formula	symmetry	method	remark	energy of mixing ΔE<sub>mix</sub> (reference states: Fe<sub>2</sub>Co<sub>3</sub>Ni<sub>3</sub> and Fe<sub>2</sub>Co<sub>3</sub>Pd<sub>3</sub>, both in space group C2/m) [meV/atom]
Fe4Co6Ni5Pd	P1	HISS	doubtful: it includes the strain energy of another functional's geometry	0.837